formula  case  method  remark  result
transition state of the gas-phase abstraction Rh(C2H4)2(acac) + O → Rh(CH3C(O)CHC(CH2)O)(C2H4)2 + OH  triplet path; acac: acetylacetonate  ωB97X-D3(BJ)  -  C-H distance (breaking bond) 1.27 Å; C-H Mayer bond order (breaking bond) 0.59; O-H distance (forming bond) 1.25 Å; O-H Mayer bond order (forming bond) 0.46
ClF3 adsorbate on OH/NH-terminated β-Si3N4(0001) (6.0 OH nm⁻², 6.0 NH nm⁻²)  coverage 0.67 per nm², intact  rev-vdW-DF2//r2SCAN+rVV10  not checked against measurements; the surface is metastable, as it has a lower form; at best metastable, as a reacted form is lower in r2SCAN+rVV10  adsorption energy (negative if bound) -0.61 eV
alpha-gallium oxide  Mg(Ga), charge +1  HSE06 (partly with r2SCAN force constants) + T-matrix  not checked against measurements; the defect's scattering is probably a little low; a charged defect's resonance can depend on the cell's size  lowest resonant phonon-scattering frequency (sharp or broad, from the scattering phase shifts) 3.4 THz
reaction RhCl(CO)2* → RhCl(CO)* + CO* on Si-terminated MnP-type RhSi(011) (axes b < a < c) precovered with 12.6 H per nm²  1.58 nm² cell  optB88-vdW//rev-vdW-DF2  the same calculation in rev-vdW-DF2 missed its lab check on clean surfaces' barriers; the barrier may be too high, as the path starts above the reactants' lowest state; the saddle has no imaginary mode on a rigid slab; the layer rearranges into a higher form than its reference, and a lower one may exist  energy of the transition state relative to the gas-phase reactant -0.91 eV; energy of the transition state less that on the clean surface, both relative to the gas 2.14 eV
ML MoS2:Cl (Cl in place of S, 1.4 per nm²)  recoil ejection of Mo from the surface, kick along the outward normal to the Mo atom, which has 5 Mo-S and 1 Mo-Cl bonds to the surface and lies 1.77 Å below the highest atom, 1.40 nm² cell at 0 K  HSE06 on r2SCAN geometries  not checked against measurements  frozen-atom removal energy (to take neutral Mo far away with every atom frozen) 11.05 eV
step NH3* + O* → NH2* + OH* on Rh(111) with a preadsorbed O coverage of 11.9 nm⁻²  1.01 nm² cell  rev-vdW-DF2  not checked against measurements  reaction energy (each species adsorbed separately) 0.88 eV
the reaction OH* → H* + O* on Al/Rh-terminated RhAl(110) precovered with 8.9 O per nm²  1.01 nm² cell  RPBE//rev-vdW-DF2  the barrier may be too high, as the path starts above the reactants' lowest state; the surface itself rearranges; the layer rearranges into a higher form than its reference, and a lower one may exist; may include a further rebuilding of the surface  energy of the transition state less that on the clean surface, both relative to the gas 0.46 eV
amorphous ternary oxide containing gallium and zinc in a mole ratio of 1 to 1  Ga atom (bonded to 4 O; 3.49 Å from the defect) at interstitial H (charge -1; as H on metal; nearest metals Zn at 1.7 Å, Zn at 1.8 Å, Ga at 3.0 Å, Ga at 3.1 Å and Ga at 3.1 Å)  r2SCAN  not checked against measurements; a learned potential made the glass; usually not the lowest form at this charge; without the cell's charged background, about 0.2 eV higher per unit of positive charge; with the core hole its sign may differ  initial-state Ga 1s binding-energy shift (relative to its element's mean in the defect-free film) 0.03 eV; initial-state Ga 1s binding-energy shift (relative to the same atom without the defect) -0.08 eV